reaction Mo(CH2CHCH2)Cp(CO)2* → Mo(CH2CHCH2)(CO)2* + (Cp)* on Mo(321) by RPBE//rev-vdW-DF2 (remark: this method puts whole depositions too far uphill) → ΔE of reaction with adsorbates at infinite separation -2.06 eV
fragmentation of a C6 chain adsorbed on Ir(111) into surface-bound CCCCC and an adsorbed carbon monomer, chain-C6: a chain of bare carbon atoms by RPBE//rev-vdW-DF2 (remark: not checked against measurements) → ΔE of reaction with adsorbates at infinite separation 0.13 eV
otherwise H-covered Si(001) with a (2×1) reconstruction, reaction PH2* + H* → PH* + H2(g) (elimination from an adsorbed fragment; the group's H leaves with the other site's H) at the two atoms of one dimer (Ge-PH2 and Ge-H), 2.36 nm² cell by rev-vdW-DF2//r2SCAN+rVV10 (remark: not checked against measurements) → ΔE$_{rxn}$ (separated products, best site found) 0.98 eV
the reaction Rh(cyclo[CCHCHCHCH])(CH2CHCHCH2)* → Rh(CH2CHCHCH2)* + cyclo[CCHCHCHCH]* on Rh(111) by rev-vdW-DF2 (remark: this method puts whole depositions too far uphill) → ΔE of reaction with adsorbates at infinite separation 0.96 eV
clean TiN (100) facet, reaction MoF6 → MoF5* + F* at a full inhibitor layer of acetylacetone (enol) (bound by Hacac → C5H7O2* + ½ H2; 3.4 per nm²), 1.78 nm² cell by optB88-vdW//r2SCAN+rVV10 (remark: not checked against measurements; a product has no bond to the surface, and might desorb; its electronic state is in doubt) → E(adsorbed products) − E(separated reactants) -2.30 eV
CH$_2$CCCHCHC(a) → CHCCCHCHC(a) + H(a) on IrAl(110)-Al/Ir by RPBE//rev-vdW-DF2 (remark: not checked against measurements) → ΔE of reaction with adsorbates at infinite separation 0.24 eV
bond cleavage in Si$_3$H$_8$* giving SiH$_3$SiH$_2$SiH$_2$* + H* on Si-terminated C54-TiSi$_2$(111) after preadsorption of 10.3 Cl atoms nm⁻², 1.36 nm² cell by RPBE//rev-vdW-DF2 (remark: not checked against measurements; the surface itself rearranges; the layer rearranges into a lower form than its reference; an adsorbed state may be short-lived; it may split as it lands; the layer has a lower arrangement that the search missed; may include a further rebuilding of the surface) → ΔE of reaction with adsorbates at infinite separation 1.11 eV
reaction Ru(EtCp)(dmpd)* + H* → Ru(dmpd)* + EtCpH* on Ru(10-15), EtCpH: 1-ethylcyclopentadiene, dmpd: 2,4-dimethylpentadienyl by optB88-vdW//rev-vdW-DF2 (remark: this method puts whole depositions too far uphill) → ΔE of reaction with adsorbates at infinite separation -1.35 eV
dissociation of SiHOCH$_3$* into SiOCH$_3$* and H* on the Si-terminated HfSi(210) surface (lattice parameters b < c < a) by optB88-vdW//rev-vdW-DF2 (remark: not checked against measurements) → ΔE of reaction with adsorbates at infinite separation 0.29 eV
the reaction WH2* → WH* + H* on W(110) by rev-vdW-DF2 (remark: this method puts whole depositions too far uphill) → ΔE of reaction with adsorbates at infinite separation 0.25 eV
surface reaction HCHO* → HCO* + H* on the Si-terminated MnP-type RhSi(011) surface (axes b < a < c) by RPBE//rev-vdW-DF2 (remark: not checked against measurements) → ΔE of reaction with adsorbates at infinite separation 0.39 eV
elementary step CH$_2$CC* + O* → CHCC* + OH* on Co(0001) by rev-vdW-DF2 (remark: not checked against measurements) → ΔE of reaction with adsorbates at infinite separation 0.43 eV